Computed values

When Cu8Sb (space group I4/mmm) is calculated with r2SCAN meta-GGA, the modulus of elasticity in shear is 40.8 GPa, the Young's modulus is 112 GPa, the Poisson's ratio σ is 0.37, the calculated density is 9.16 g cm⁻³, the K is 141 GPa and the elastic anisotropy index Aᵁ is 1.7.

We ran r2SCAN meta-GGA on Y6Mg23Ru (space group Fm-3m) and found that its modulus of elasticity in shear is 20.6 GPa, its Young's modulus is 53.4 GPa, its Poisson's ratio σ is 0.29, its calculated density is 2.71 g cm⁻³, its K is 42.9 GPa and its elastic anisotropy index Aᵁ is 2.0.

When AgInSe2 (space group R3m) is calculated with r²SCAN+rVV10, the modulus of elasticity in shear is 8.4 GPa, the Young's modulus is 23.9 GPa, the Poisson's ratio σ is 0.42, the calculated density is 5.69 g cm⁻³, the K is 49.6 GPa and the elastic anisotropy index Aᵁ is 1.9. In the lab, AgInSe2 (chalcopyrite, I-42d) shows a density of 5.81 g/cm³ (X-ray) and a bulk modulus of 42 GPa.

We ran r²SCAN+U on Mn2Ti3Sn(PO4)6 (space group R3) and found that its modulus of elasticity in shear is 57.2 GPa, its Young's modulus is 151 GPa, its Poisson's ratio σ is 0.32, its calculated density is 3.43 g cm⁻³, its K is 137 GPa and its elastic anisotropy index Aᵁ is 0.08.